- YFe10Si2 (space group Immm, No. 71): GGA-PBE magnetic moment per atom 1.55 μ_B/atom [observed: YFe10Si2 (ThMn12 type, I4/mmm): saturation moment per atom 1.082 μB (77 K)]